Calculated properties

Cu3TaS2Te2 (space group Cmm2), +3% uniaxial strain along [010] | r²SCAN | static dielectric constant 7